Calculated properties

We ran r2SCAN on HSE06 geometries on $\mathrm{As_{O}}$ in bixbyite indium oxide (Ia-3) (charge +2, spin 1/2, about C1 symmetry, nucleus: In with 6 O at 2.10 to 2.24 Å, 3.27 Å from the atom with the most spin) (remark: this charge is never the stable one) and found that its quadrupole coupling eQVzz/h of ¹¹⁵In is 165 MHz and its net spin on the atom (in its Voronoi cell) is 0.002 electrons.